Simulation summary

[r²SCAN] MgPb3S2Se2 (R3m): harmonic average of the effective mass of holes over crystal directions = 0.183 m₀
[HSE06] β-GeN2Sr2(1 1 0), film thickness 7.3 Å: electron affinity χ = 1.71 eV
[SevenNet-l3i5 (machine-learned potential)] monoclinic Cs4O4Rh (C2/m, monoclinic): lowest ω_opt(Γ) (< 0 if imaginary) = 47.96 cm^-1
[HSE06] tetragonal C2Hf4N3Nb(1 1 0) (I4mm, tetragonal), film thickness 6.8 Å: E_vac − EF = 2.43 eV
[HSE06] rhombohedral ordered In0.2Al0.8P0.6Sb0.4(11-20) (R3m, rhombohedral), film thickness 6.2 Å: theoretical band gap = 0.81 eV
[r²SCAN] orthorhombic ordered Zr0.25Ti0.75N (Pmmm, orthorhombic), bismuth substituting for titanium (site 1 of 2), on 1 of 12 sublattice sites: substitution energy = 8.24 eV
[HSE06] rhombohedral Au2InSb(11-20) (R-3m, rhombohedral), film thickness 10.4 Å: average DOS within approximately ±0.2 eV of the Fermi level = 0.433 states/eV per atom
[r²SCAN] A15 trichromium silicide, tantalum substituting for chromium, on 1 of 24 sublattice sites: average DOS within approximately ±0.4 eV of the Fermi level = 0.636 states/eV per atom
[MS-PBEl] tetragonal La2MgSn9 (P4/mmm, tetragonal), neutral magnesium-on-lanthanum antisite defect, 24 atoms/cell: average DOS within approximately ±0.4 eV of the Fermi level = 0.481 states/eV per atom
[PBEsol+DMFT] tetragonal CCoY (P4_2/mmc, tetragonal), boron substituting for carbon, on 1 of 8 sublattice sites: maximum PM-phase persistent d-shell moment = 0.835 μB, largest instantaneous d-electron local moment = 1.580 μB
[MACE-MPA-0 (machine-learned potential)] tetragonal ordered CaIn2.5Ga0.5 (I4/mmm, tetragonal), tin substituting for indium (next to 4 Ca, 2 Ga and 6 In), on 1 of 20 sublattice sites: substitution energy = -0.14 eV
[r²SCAN] tetragonal ordered CdSe0.8Te0.2(1 0 0) (I-4, tetragonal), film thickness 9.7 Å: surface energy per unit area = 0.63 J m-2